DFT results

r²SCAN+rVV10 gives Li3PoF [Pm-3m] a compression modulus of 40 GPa.
r²SCAN+D4 predicts that RaSiN2 [Cmce] has a compression modulus of 99 GPa.
r²SCAN+U gives BeNiAl4O8 [R-3m] a compression modulus of 219 GPa.
r2SCAN meta-GGA gives TaNbPb [P4/nmm] a compression modulus of 74 GPa.
r2SCAN meta-GGA predicts that KCa2Au4 [I4/mmm] has a compression modulus of 38 GPa.
r²SCAN+rVV10 gives Cs3SeS4 [P-1] a compression modulus of 13 GPa.
r²SCAN+rVV10 predicts that BaNbO3 [Cmcm] has a compression modulus of 176 GPa.
r2SCAN meta-GGA predicts that ZrReN3 [Cmcm] has a compression modulus of 311 GPa.
GGA-PBEsol predicts that Ca2Bi2Mg2O9 [P-3c1] has a compression modulus of 116 GPa.
r2SCAN meta-GGA gives La16OTe31 [Cm] a compression modulus of 47 GPa.
r²SCAN+rVV10 gives Ba4InN2 [C2/m] a compression modulus of 24 GPa.
r²SCAN+rVV10 gives lithium dichromate (Li2Cr2O7) [P-3] a compression modulus of 67 GPa.